DFT results

Crystal, Method, Remark, Hirshfeld charge on the Mo in the product [e]
vapor-phase conversion of Mo(CH₂CHCHCH₂)₂ into MoH(CH₂CHCHCH₂)₂(SiHCl₂) via SiH₂Cl₂ oxidative addition, ωB97X-D3(BJ), the bond is only partly broken in the product, 0.44
vapor-phase conversion of Mo(C₆H₆)(CO)₂ into Mo(SiH₂Cl)(C₆H₆)Cl(CO)₂ via SiH₂Cl₂ oxidative addition, ωB97X-D3(BJ), the path may end in a higher isomer of the product, 0.28